Simulation summary

Mg<sub>2</sub>ScSi<sub>2</sub> (P4/mbm) | r2SCAN | density ρ: 2.63 g cm⁻³ | energy relative to competing phases: 121 meV per atom | cohesive energy E<sub>c</sub>: 3.71 eV atom⁻¹ | density of states at the Fermi energy: 0.26 per eV per atom
rock-salt ZrN (Fm-3m) | PBEsol | density ρ: 7.41 g cm⁻³ | energy relative to competing phases: -97 meV per atom | density of states at the Fermi energy: 0.33 per eV per atom [experimental value: density 7.349 g/cm³ (NaCl type, X-ray density)]
InPd<sub>5</sub>Mn<sub>2</sub> (Pbam) | r2SCAN | density ρ: 10.14 g cm⁻³ | energy relative to competing phases: 1 meV per atom | cohesive energy E<sub>c</sub>: 4.20 eV atom⁻¹ | density of states at the Fermi energy: 0.22 per eV per atom
chalcopyrite GaInAs<sub>2</sub> | r2SCAN | density ρ: 5.45 g cm⁻³ | energy relative to competing phases: 9 meV per atom | cohesive energy E<sub>c</sub>: 3.16 eV atom⁻¹
Tc<sub>3</sub>CrTi<sub>2</sub> (Cmmm) | r2SCAN | density ρ: 8.65 g cm⁻³ | energy relative to competing phases: 71 meV per atom | cohesive energy E<sub>c</sub>: 5.62 eV atom⁻¹ | density of states at the Fermi energy: 0.59 per eV per atom
TiBa<sub>3</sub>O<sub>5</sub> (I4/mcm) | PBEsol | density ρ: 5.82 g cm⁻³ | energy relative to competing phases: -6 meV per atom
ZrScCu<sub>2</sub>SrNaSe<sub>6</sub> (P2<sub>1</sub>) | r2SCAN | density ρ: 5.23 g cm⁻³ | energy relative to competing phases: 3 meV per atom | cohesive energy E<sub>c</sub>: 4.43 eV atom⁻¹
Zr<sub>4</sub>GaP<sub>2</sub>Te<sub>4</sub> (Pmma) | r2SCAN | density ρ: 5.91 g cm⁻³ | energy relative to competing phases: 39 meV per atom | cohesive energy E<sub>c</sub>: 4.90 eV atom⁻¹ | density of states at the Fermi energy: 0.38 per eV per atom